Simulation summary

1. amorphous 1:1:2 indium-gallium-zinc oxide, O atom (bonded to 2 Ga and 1 Zn; 2.88 Å from the defect) at an O vacancy holding one H (charge +1; as H on metal; the missing O was bonded to 2 Ga and 1 Zn; nearest metals Ga at 1.8 Å, Zn at 2.2 Å, Ga at 2.9 Å, Zn at 3.1 Å and Zn at 3.2 Å): HSE06 on r²SCAN geometries (remark: such values missed their lab check; a learned potential made the glass; includes a lasting rearrangement of the glass) quadrupole coupling C_Q of ¹⁷O 5.55 MHz
2. amorphous In2O3, O atom (bonded to 4 In at 2.10 to 2.30 Å) (the higher in coupling of 2 such), defect-free, quenched sample 5: LAK on r²SCAN geometries (remark: such values missed their lab check; a learned potential made the glass) quadrupole coupling C_Q of ¹⁷O -1.49 MHz
3. amorphous oxide of In and Ga in the atomic ratio 1:2, O atom (bonded to 2 In and 1 Ga; 2.67 Å from the defect) at interstitial H (charge -1; as H on metal; nearest metals Ga at 1.6 Å, In at 1.9 Å, Ga at 2.9 Å, Ga at 3.3 Å and In at 3.6 Å): r²SCAN (remark: such values missed their lab check; a learned potential made the glass; usually not the lowest form at this charge) quadrupole coupling C_Q of ¹⁷O 4.45 MHz, field-gradient asymmetry η 0.40
4. amorphous oxide of In and Zn in the atomic ratio 2:1, O atom (bonded to 1 In and 2 Zn; 3.26 Å from the defect) at interstitial H (charge +1; as a hydroxyl; nearest metals Zn at 2.4 Å, In at 2.6 Å, Zn at 2.8 Å, In at 2.9 Å and In at 2.9 Å): HSE06 on r²SCAN geometries (remark: such values missed their lab check; a learned potential made the glass) quadrupole coupling C_Q of ¹⁷O -1.91 MHz
5. amorphous 3:1:1 indium-gallium-zinc oxide, O atom (bonded to 2 In and 2 Zn at 2.00 to 2.27 Å), defect-free, quenched sample 5: r²SCAN with semicore states (remark: such values missed their lab check; a learned potential made the glass) quadrupole coupling C_Q of ¹⁷O 2.83 MHz
6. amorphous oxide of In and Zn in the atomic ratio 1:1, O atom (bonded to 2 In and 2 Zn; 3.98 Å from the defect) at interstitial H (charge -1; as H on metal; nearest metals In at 1.8 Å, Zn at 2.6 Å, In at 3.1 Å, Zn at 3.1 Å and Zn at 3.1 Å): LAK on r²SCAN geometries (remark: such values missed their lab check; a learned potential made the glass; usually not the lowest form at this charge) quadrupole coupling C_Q of ¹⁷O -3.09 MHz
7. amorphous In-Ga-Zn oxide (In:Ga:Zn = 1:1:4), O atom (bonded to 1 In, 1 Ga and 1 Zn; 2.69 Å from the defect) at an O vacancy holding two H (charge +2; as one H on metal and a hydroxyl; the missing O was bonded to 2 In and 2 Zn; nearest metals In at 1.9 Å, Zn at 2.1 Å, Zn at 2.2 Å, Ga at 3.1 Å and In at 3.2 Å): r²SCAN (remark: such values missed their lab check; a learned potential made the glass) quadrupole coupling C_Q of ¹⁷O -2.98 MHz, field-gradient asymmetry η 0.74
8. amorphous 5:1:3 indium-gallium-zinc oxide, O atom (neighbours Zn at 1.88 Å (which has 3 O), Zn at 2.05 Å (5 O), In at 2.07 Å (4 O); H at 2.26 Å; 2.26 Å from the defect) at an O vacancy with one H 3.8 Å away (charge -1; as H on metal; the missing O was bonded to 1 Ga and 2 Zn; the metals nearest to the vacant site are In at 1.6 Å, In at 1.8 Å, Zn at 1.9 Å, Zn at 3.5 Å and In at 3.6 Å): r²SCAN (remark: such values missed their lab check; a learned potential made the glass; it may ionize in a larger cell; metals trap two of the electrons, and in HSE06 such forms are almost never as stable as charge +1) quadrupole coupling C_Q of ¹⁷O 4.88 MHz, field-gradient asymmetry η 0.54
9. amorphous InGaZnO4 of low density (5.24 g/cm³), O atom (bonded to 1 In and 3 Zn; 2.86 Å from the defect) at an O vacancy holding two H (charge 0; as two H on metals; the missing O was bonded to 1 In, 1 Ga and 1 Zn; nearest metals Ga at 1.7 Å, Zn at 2.0 Å, In at 2.6 Å, Zn at 3.0 Å and In at 3.6 Å): r²SCAN (remark: such values missed their lab check; a learned potential made the glass; includes a lasting rearrangement of the glass) quadrupole coupling C_Q of ¹⁷O 2.85 MHz, field-gradient asymmetry η 0.62
10. amorphous oxide of Ga and Zn in the atomic ratio 5:1, O atom (bonded to 3 Ga; 3.19 Å from the defect) at an O vacancy (charge 0; the missing O was bonded to 2 Ga and 1 Zn; nearest metals Ga at 1.6 Å, Ga at 1.7 Å, Zn at 2.6 Å, Ga at 3.0 Å and Ga at 3.3 Å): HSE06 on r²SCAN geometries (remark: such values missed their lab check; a learned potential made the glass) quadrupole coupling C_Q of ¹⁷O 5.75 MHz
11. amorphous 4:2:3 indium-gallium-zinc oxide, O atom (neighbours Zn at 1.96 Å (which has 3 O), Zn at 2.00 Å (4 O), In at 2.16 Å (5 O), In at 2.20 Å (4 O); 2.58 Å from the defect) at an O vacancy (charge 0; the missing O was bonded to 2 In and 1 Zn; nearest metals In at 1.8 Å, Zn at 2.0 Å, In at 2.1 Å, In at 3.5 Å and Ga at 3.5 Å): HSE06 on r²SCAN geometries (remark: such values missed their lab check; a learned potential made the glass) quadrupole coupling C_Q of ¹⁷O -2.22 MHz, field-gradient asymmetry η 0.80
12. amorphous oxide of In and Ga in the atomic ratio 2:1, O atom (bonded to 1 In and 2 Ga; 3.47 Å from the defect) at an O vacancy (charge +2; the missing O was bonded to 2 In and 2 Ga; nearest metals In at 1.8 Å, Ga at 2.1 Å, In at 2.2 Å, Ga at 2.6 Å and Ga at 3.4 Å): r²SCAN (remark: such values missed their lab check; a learned potential made the glass; includes a lasting rearrangement of the glass) quadrupole coupling C_Q of ¹⁷O -3.77 MHz, field-gradient asymmetry η 0.74
13. amorphous Ga2O3, O atom (bonded to 4 Ga; 2.57 Å from the defect) at interstitial H (charge +1; as a hydroxyl; nearest metals Ga at 2.4 Å, Ga at 2.4 Å, Ga at 2.6 Å, Ga at 2.7 Å and Ga at 3.4 Å): HSE06 on r²SCAN geometries (remark: such values missed their lab check; a learned potential made the glass) quadrupole coupling C_Q of ¹⁷O 2.86 MHz
14. amorphous oxide of Ga and Zn in the atomic ratio 2:1, O atom (bonded to 3 Ga and 1 Zn at 1.90 to 2.24 Å), defect-free, quenched sample 3: r²SCAN with semicore states (remark: such values missed their lab check; a learned potential made the glass) quadrupole coupling C_Q of ¹⁷O 3.69 MHz
15. amorphous oxide of Ga and Zn in the atomic ratio 1:1, O atom (bonded to 1 Ga and 2 Zn; to 1 Ga and 3 Zn without the defect; 2.85 Å from the defect) at an O vacancy holding one H (charge -1; as H on metal; the missing O was bonded to 1 Ga and 2 Zn; nearest metals Zn at 1.5 Å, Zn at 2.1 Å, Ga at 2.7 Å, Ga at 2.9 Å and Ga at 3.4 Å): LAK on r²SCAN geometries (remark: such values missed their lab check; a learned potential made the glass; metals trap two of the electrons) quadrupole coupling C_Q of ¹⁷O 4.49 MHz
16. amorphous oxide of In and Ga in the atomic ratio 1:1, O atom (bonded to 1 In and 2 Ga at 1.90 to 2.13 Å), defect-free, quenched sample 8: r²SCAN with semicore states (remark: such values missed their lab check; a learned potential made the glass) quadrupole coupling C_Q of ¹⁷O 4.28 MHz
17. amorphous In-Ga-Zn oxide (In:Ga:Zn = 2:1:3), O atom (bonded to 1 In, 1 Ga and 2 Zn; 2.46 Å from the defect) at an O vacancy with one H 2.6 Å away (charge -1; as H on metal; the missing O was bonded to 3 In and 1 Zn; the metals nearest to the vacant site are In at 1.8 Å, Zn at 2.3 Å, In at 2.3 Å, In at 2.6 Å and Zn at 2.8 Å): HSE06 on r²SCAN geometries (remark: such values missed their lab check; a learned potential made the glass; it may ionize in a larger cell; metals trap two of the electrons, and in HSE06 such forms are almost never as stable as charge +1) quadrupole coupling C_Q of ¹⁷O 3.13 MHz
18. amorphous 1:2:1 indium-gallium-zinc oxide, O atom (bonded to 2 In, 1 Ga and 1 Zn; 2.99 Å from the defect) at an O vacancy with two H 2.2 and 4.7 Å away (charge +2; as one H on metal and a hydroxyl; the missing O was bonded to 2 In, 1 Ga and 1 Zn; the metals nearest to the vacant site are Zn at 2.0 Å, Ga at 2.1 Å, In at 2.5 Å, In at 2.9 Å and Ga at 3.2 Å): LAK on r²SCAN geometries (remark: such values missed their lab check; a learned potential made the glass) quadrupole coupling C_Q of ¹⁷O 2.05 MHz
19. amorphous oxide of Ga and Zn in the atomic ratio 1:5, O atom (bonded to 4 Zn; 2.82 Å from the defect) at an O vacancy (charge +2; the missing O was bonded to 4 Zn; nearest metals Zn at 1.6 Å, Zn at 1.9 Å, Zn at 2.2 Å, Zn at 2.5 Å and Zn at 3.1 Å): LAK on r²SCAN geometries (remark: such values missed their lab check; a learned potential made the glass; includes a lasting rearrangement of the glass) quadrupole coupling C_Q of ¹⁷O 3.33 MHz
20. amorphous oxide of In and Ga in the atomic ratio 3:1, O atom (bonded to 1 In and 3 Ga; to 1 In and 2 Ga without the defect; 3.49 Å from the defect) at an O vacancy (charge +2; the missing O was bonded to 2 In and 2 Ga; nearest metals Ga at 2.3 Å, In at 2.3 Å, Ga at 2.4 Å, In at 2.6 Å and Ga at 3.4 Å): r²SCAN (remark: such values missed their lab check; a learned potential made the glass; includes a lasting rearrangement of the glass) quadrupole coupling C_Q of ¹⁷O 3.38 MHz, field-gradient asymmetry η 0.63
21. amorphous oxide of In and Zn in the atomic ratio 1:2, O atom (bonded to 4 Zn; 3.61 Å from the defect) at interstitial H (charge -1; as H on metal; nearest metals Zn at 1.7 Å, Zn at 2.0 Å, In at 2.0 Å, In at 2.8 Å and Zn at 3.3 Å): HSE06 on r²SCAN geometries (remark: such values missed their lab check; a learned potential made the glass; it may ionize in a larger cell; usually not the lowest form at this charge) quadrupole coupling C_Q of ¹⁷O 3.00 MHz
22. amorphous In-Zn oxide (In:Zn = 1:5), O atom (bonded to 1 In and 3 Zn; 3.86 Å from the defect) at an O vacancy holding one H (charge +1; as H on metal; the missing O was bonded to 2 In and 2 Zn; nearest metals Zn at 2.0 Å, In at 2.2 Å, Zn at 2.3 Å, In at 2.4 Å and In at 2.8 Å): HSE06 on r²SCAN geometries (remark: such values missed their lab check; a learned potential made the glass; the sign means little, as η is near 1) quadrupole coupling C_Q of ¹⁷O 3.13 MHz
23. amorphous oxide of Ga and Zn in the atomic ratio 1:2, O atom (bonded to 1 Ga and 3 Zn; 3.28 Å from the defect) at an O vacancy (charge +2; the missing O was bonded to 1 Ga and 2 Zn; nearest metals Zn at 1.8 Å, Ga at 1.9 Å, Zn at 2.2 Å, Ga at 3.1 Å and Zn at 3.4 Å): HSE06 on r²SCAN geometries (remark: such values missed their lab check; a learned potential made the glass; includes a lasting rearrangement of the glass) quadrupole coupling C_Q of ¹⁷O 1.50 MHz
24. amorphous 3:2:1 indium-gallium-zinc oxide, O atom (bonded to 3 In and 1 Ga at 2.09 to 2.24 Å), defect-free, quenched sample 4: LAK on r²SCAN geometries (remark: such values missed their lab check; a learned potential made the glass) quadrupole coupling C_Q of ¹⁷O 2.57 MHz